* amorphous oxide of Ga and Zn in the atomic ratio 1:5, O atom (bonded to 1 Ga and 3 Zn; 3.07 Å from the defect) at interstitial H (charge -1; as H on metal; nearest metals Zn at 1.6 Å, Zn at 1.8 Å, Zn at 2.6 Å, Ga at 2.9 Å and Zn at 3.2 Å): DFT-r2SCAN (remark: such values missed their lab check; a learned potential made the glass; usually not the lowest form at this charge) ¹⁷O quadrupole coupling C_Q (eQV_zz/h) -3.04 MHz, EFG asymmetry parameter η 0.50
* H adsorbed on clean Ru(0001), coverage 23.8 nm⁻², reaction H(g) → H(surface), lateral cell area of 0.76 nm²: r2SCAN+rVV10 (remark: this method missed its lab check) ΔEr averaged over coverage from 0 to this value -2.68 eV
* SiBr2Cl adsorbed on Si-terminated tetragonal MoSi2(112): RPBE//rev-vdW-DF2 (remark: the same calculation in rev-vdW-DF2 missed its lab check) E_f (vs. HCl(g), SiH4(g), HBr(g), H2(g)) -2.60 eV
* β-Si3N4(0001) with surface group densities of 6.0 nm⁻² (OH) and 6.0 nm⁻² (NH), reaction O-[C3H9Si]* + Hf(NMe2)4 → O-Hf(NMe2)3* + [C3H9Si]NMe2 (Hf(NMe2)4 = tetrakis(dimethylamido)hafnium) at a full inhibitor layer of (dimethylamino)trimethylsilane (bound by SiMe3(NMe2) + H* → SiC3H9* + C2H7N; 2.0 per nm²), at a gas pressure of 10 Pa, in a 1.50 nm² simulation cell: transition-state theory on r2SCAN+rVV10 (remark: not checked against measurements; from a constrained structure, not a true saddle; the slab has a lower form; with estimated vibrations) log10(net TOF / s⁻¹) at 150 °C, without competing reactions -24.7, log10(net TOF / s⁻¹) at 250 °C, without competing reactions -20.5, log10(net TOF / s⁻¹) at 350 °C, without competing reactions -17.7
* a-Al2O3 functionalized with OH at 7.2 groups/nm², O atom (bonded to Mo) of intact adsorbed MoOCl4, adsorbate coverage of 0.90 per nm²: HSE06 ΔSCF on r2SCAN+rVV10 geometries (remark: not checked against measurements; one small patch, and a learned potential made the glass; the surface is metastable, as it has a lower form; less sure, as electrons probably drifted into a level that the hole pulls down) O 1s binding energy minus that of O bonded to Mo in gaseous MoOCl4 -1.99 eV
* RuCp2 adsorbed on Al-terminated RuAl(100) precovered with 22.3 Ru per nm², simulation cell of 1.61 nm² in the surface plane: rev-vdW-DF2 (remark: this method missed its lab check on clean surfaces; it may split as it lands; the search may have missed a lower arrangement of the layer) binding energy to the surface (negative if bound) -5.87 eV
* diamond cubic Si, vacancy next to gallium at a substitutional site, μ_tot(q = +1) = 0 μB, μ_tot(q = 0) = 1 μB: HISS (remark: such values missed their lab check) vertical emission energy for radiative capture of an electron by the defect in charge state +1 0.97 eV, E_opt (vertical), electron photoionization to the conduction band from charge 0 1.23 eV, vertical PL energy, valence band hole captured by the defect at q = 0 0.19 eV, vertical photoionization energy for hole emission from charge state +1 0.45 eV
* C2H5/NiSi2(111) (Si-terminated): rev-vdW-DF2 minimum adsorbate–surface C–Si distance 1.91 Å, intramolecular C–H bond length of the adsorbed species 1.10 Å, C–C bond length in the adsorbate 1.53 Å
* In2O3 (amorphous), O atom (bonded to 4 In at 2.09 to 2.25 Å), quenched sample no. 4, free of defects: LAK on r2SCAN geometries (remark: such values missed their lab check; a learned potential made the glass) ¹⁷O quadrupole coupling C_Q (eQV_zz/h) -2.36 MHz
* Cl-terminated Si0.5Ge0.5(100)-(2×1) (one Cl per dimer atom), reaction AsH3 → AsH2* + H*, lateral cell area: 1.22 nm²: r2SCAN+rVV10 (remark: one random arrangement of the alloy) dTS(As–Si) of the bond formed in the reaction 2.37 Å, dTS(H–Ge) of the bond formed in the reaction 1.95 Å, dTS(As–H) of the bond cleaved in the reaction 1.61 Å, lower limit of the transition-state imaginary frequency 790 cm⁻¹
* gas-phase reaction GeMe3(SiMe3) → GeMe3 + SiMe3: ωB97M(2)//PBE0-D3(BJ) BDE at 298 K 319.0 kJ/mol
* aqueous oxidation of the Si-C bond of Si(OH)3-CH2SiH3 (a cluster model of SiC or SiCO) by HO2⁻, stepwise oxidation mechanism, 3 additional explicit waters, etchant concentration 1 mol/L: LC-ωPBE-D3(BJ)/SMD//B3LYP-D4 (remark: this method missed its lab check) Gibbs free energy barrier at 25 °C (largest rise from the reactants or any preceding minimum) 155.0 kJ/mol, log10(k_Eyring/s⁻¹) per bond at 25 °C with 1 mol/L etchant -14.4
* Cd impurity at the (10-11) symmetric tilt boundary with [1-210] tilt axis in hexagonal close-packed Ti, solute concentration at the boundary of 1 atom/0.78 nm²: DFT-PBEsol (remark: the same calculation in r2SCAN missed its lab check) ΔE_seg for the most stable segregation site, bulk Ti substitutional reference (negative = attractive) -0.10 eV
* SiH2I2* dissociation into SiHI2* and H* on the Si-terminated C49-TiSi2(021) surface (a < c < b): RPBE//rev-vdW-DF2 (remark: it probably has a faster way to split; the saddle is mainly another motion than the bond's breaking; further bonds break past the saddle) ETS relative to the gas-phase reactant 0.62 eV
* the gas-phase reaction Zr(NMe2)4(NH3) → Zr(NMe2)4 + NH3: PBE0-D3(BJ) initial-state Zr-N bond length for the ligand that is lost 2.551 Å, summed Wiberg-Mayer bond order to the departing ligand 0.23, relaxed force constant (1/compliance constant) of the scissile bond 50 N/m, Bader fragment charge of the leaving ligand before dissociation 0.04 e, vertical bond dissociation energy, electronic energy only 73 kJ/mol
* alpha-quartz SiO2 [P3221], C on Si's site next to Sn on Si's site, charge 0, atom: Sn with 4 O at 1.92 to 1.95 Å, part of the defect: DFT-r2SCAN QTAIM atomic charge of Sn in the ground state 2.53 e
* Ti2N [P42/mnm, tetragonal], hydrogen interstitial, most stable position, H coordination: 4 Ti, H source: H2(g): DFT-r2SCAN (remark: not checked against measurements) heat of solution without zero-point correction -0.47 eV, solution energy E_sol including zero-point energy -0.41 eV
* gaseous SiH2(SH), name: dihydrido(sulfanyl)silicon: ωB97X-D3(BJ) distance from central Si to ligand H 1.485 Å, Si–S distance 2.127 Å, bond angle ∠(H–Si–H) 111 degrees, minimum bond angle θ(H–Si–S) 105 degrees, maximum bond angle θ(H-Si-S) 111 degrees
* reaction Ni(CH2CHCH)* → Ni* + CH2CHCH* on Al/Ni-terminated NiAl(110) precovered with 6.4 Al(CH3) per nm², simulation cell of 0.94 nm² in the surface plane: RPBE//rev-vdW-DF2 (remark: the barrier may be far too high, as the path may not begin at the reactant's lowest pose; the saddle has no imaginary mode on a rigid slab; the barrier may be too low, as DFT didn't follow the whole path) transition-state destabilization relative to the clean surface, both energies referenced to the gas (positive = less stable) 1.33 eV
* Pd2Zn [Pnma, orthorhombic]: r2SCAN+rVV10//rev-vdW-DF2 (remark: not checked against measurements; counts from a falsely ferromagnetic state of an element) harmonic ΔG of formation at 200 °C -0.469 eV per atom, harmonic ΔG of formation at 300 °C -0.467 eV per atom, harmonic ΔG of formation at 400 °C -0.465 eV per atom
* amorphous oxide of In and Ga in the atomic ratio 2:1, In atom (bonded to 6 O; 2.75 Å from the defect) at interstitial H (charge +1; as a hydroxyl; nearest metals In at 2.5 Å, In at 2.6 Å, Ga at 2.6 Å, In at 2.6 Å and In at 2.7 Å): DFT-r2SCAN (remark: such values missed their lab check, which had only other elements; a learned potential made the glass) ¹¹⁵In nuclear quadrupole coupling constant (C_Q) -54 MHz, EFG asymmetry parameter η 0.84
* third transition state in the aqueous oxidation of the Ge-Si bond of Ge(OH)2F-SiH3 (a cluster model of SiGe) by H2O2, 3 further explicit waters, etchant at 1 mol/L, multistep oxidation; at this point: H transfer: B3LYP-D4/C-PCM Ge–Si_LG distance (LG: leaving group) 4.525 Å, magnitude of the unstable-mode frequency 604 cm⁻¹
* NH adsorbed on Ru/Si-terminated CsCl-type RuSi(110): rev-vdW-DF2 total net Bader charge summed over the adsorbate atoms -1.09 e, ΔWF on adsorption, 0.97 nm² per adsorbate -0.31 eV, ω_max of the adsorbate (harmonic) 3417 cm⁻¹
* RhAl [Pm-3m, cubic], suspended (110)-oriented film, 0.63 nm in thickness,, 3-atomic-layer-thick film: PBEsol on rescaled r2SCAN geometries g(EF), electronic density of states per atom at the Fermi level 0.490 states/(eV atom)